DFT results

At the optB88-vdW level, h-BN in P63/mmc (-0.5% biaxial strain in the (0001) plane) shows a total energy per atom referenced to zero strain of 1.503 meV/atom and a direction-averaged in-plane stress σ_ip (positive for tension) of -5.398 GPa.